Simulation summary

Ti4Nb3WCu4 in I4mm by r²SCAN -> density 8.263 g/cm³, mean distance to the nearest neighbour 2.666 Å, lattice constant a 4.518 Å, lattice constant c 17.89 Å, mean distance from W to its 14 nearest neighbours 2.941 Å, mean distance from Nb to its 14 nearest neighbours 2.951 Å